Computed values

Task: estimate the HSE06 hybrid DFT result for Cu1 La2 Rh3 Si4 in P-4m2, No. 115.
Answer: computed band gap 0.00 eV